Calculated properties

Crystal, Space group, Functional, Intensity reflection coefficient at 450 nm [%], Intensity reflection coefficient at 550 nm [%], Intensity reflection coefficient at 633 nm [%], Intensity reflection coefficient at 650 nm [%]
BaZn2F7, "Cmmm, orthorhombic", r2SCAN, 3, 3, 4, 5